According to HSE06, Rb2NiCl5 (space group I4mm) has a theoretical band gap of 1.75 eV. According to PBEsol, L12 PtFe3 (space group Pm-3m, #221) (+4.5% uniaxial strain along [110]) has a magnetic moment of 2.14 μB/atom. As measured, unstrained PtFe3 (Cu3Au (L1_2) type, ordered, Pm-3m) has a saturation moment per atom of 2.2 μB (extrapolated to 0 K, magnetization). According to PBEsol, tetragonal SnIr2U2 (space group P4/mbm, #127) has a formation energy of -0.41 eV/atom. According to PET-OMat-S (machine-learned potential), trigonal Ni3PdGe2 (space group P3m1, #156) has an elastic constant C44 of 32.56 GPa, a Poisson's ratio (Hill average) of 0.408, a longitudinal speed of sound in a polycrystal of 4.551 km/s, a transverse speed of sound in a polycrystal of 1.796 km/s and an elastic Debye temperature of 258.0 K. According to PET-OMat-S (machine-learned potential), defect zincblende Si3P4 has a longitudinal speed of sound in a polycrystal of 7.475 km/s, a transverse speed of sound in a polycrystal of 4.650 km/s and an elastic Debye temperature of 573.8 K. According to TPSS, cubic BiHgBaCs (space group F-43m, #216) has a theoretical band gap of 0.64 eV. According to LDA, orthorhombic AlMg2 (space group Cmcm, #63) (remark: doubtful: it includes the strain energy of another functional's geometry) has an energy relative to the C2/c structure of 1.15 meV/atom. At the mBEEF level, orthorhombic CoLiN (space group Pmn21, #31) (+4.5% biaxial strain in the (010) plane) shows a reflectance at 589 nm of 54.48 %, a refractive index at 589 nm of 3.263, an extinction coefficient at 589 nm of 3.240, a refractive index at 193 nm of 1.690 and an extinction coefficient at 193 nm of 1.500. At the r2SCAN level, monoclinic Nb2PdSe6 (space group C2/m, #12) (+1.5% biaxial strain in the (100) plane) shows a density of states within about 0.2 eV of the Fermi level of 0.536 states/eV per atom. According to HSE06+D3(BJ), monoclinic C6H2F4 (tetrafluorobenzene) (space group P21/c, #14) (remark: doubtful) has a hole mass (harmonic mean over directions) of 2.744 m_e. At the r2SCAN level, trigonal In2CuCoNi2 (space group P3m1, #156) (-3% biaxial strain in the (0001) plane) shows a magnetic moment of 0.26 μB/atom. According to optPBE-vdW, tetragonal SnGa7Ba2 (space group P-4m2, #115) has a volume of 24.7 Å³/atom.